Computed values

## IrNi5 (C2/m)
r²SCAN results
net magnetization: 0.8 Bohr magnetons per atom

## CaMg2(PO4)2 (P-3)
HSE results
theoretical smallest valence-to-conduction band separation at the same k-point: 6.82 eV

## Ag3BiNiO6 (C2)
r²SCAN+U results
bulk elastic modulus: 100 GPa

## In3Te4 (R-3m)
r²SCAN results
r.m.s. velocity on the Fermi surface: 7.99 10⁵ m/s
ħω_p,a: 3.69 eV
Drude plasma frequency for E ∥ b: 3.69 eV
plasma energy along the c direction: 1.94 eV

## LiY6Al3Se14 (P3)
GLLB-SC results
theoretical Eg,dir − Eg (GLLB-SC): 0.18 eV

## Os2TiZn (Fm-3m)
r²SCAN results
density ρ: 14.54 g/cm^3
E_coh per atom: 5.71 eV/atom
Fermi-level density of states: 1.15 per eV per atom

## TaPd2 (Immm)
r²SCAN+rVV10, from the Fermi surface results
mean plasma frequency: 5.64 eV

## BiO6TeV (P-421m)
DD-r²SCANH with spin-orbit coupling results
theoretical band-gap energy: 3.9 eV

## CuK3O (Pm-3m)
r²SCAN, of the electrons alone, at long wavelengths results
birefringence magnitude: 0.000
refractive index: 2.197

## Au4BeCd2Cs4MgTe8 (C222)
r²SCANh results
net magnetization: 0.0 Bohr magnetons per atom

## BiGaO3 (Pmc21)
r²SCAN results
net magnetization: 0.0 Bohr magnetons per atom

## O7Tl2V3 (P31c), temperature: 300
Boltzmann equation in r²SCAN+U results
remark: without scattering by spins
κl,avg (300 K, phonon BTE, r2SCAN+U): 0.65 W/m-K
lattice thermal conductivity along the least conductive direction at 300 K (BTE, r2SCAN+U): 0.35 W/m-K
ratio of κph along the most conductive direction to that along the least conductive (300 K, Boltzmann equation, r²SCAN+U): 3.57

## Al4Cu3NdO12 (Im-3)
r²SCAN+U results
E_f: -2.4 eV/atom

## mercurous nitrite (HgNO2) (P21/c)
HSE06 with spin-orbit coupling results
HSE06 VBM valley splitting: 0.000 meV
relative weight of the Rashba component in the HSE06 conduction-band-edge spin texture: 0.00 %
HSE06 Rashba fraction of the VBM spin texture: 0.00 %

## CuPd2Rb2S4 (Fmmm)
r²SCAN+rVV10 results
rigidity modulus: 10 GPa
elastic modulus (E): 26 GPa

## Ti3Pd2CdO (Fd-3m)
r²SCAN, from the Fermi surface results
mean plasma frequency: 2.02 eV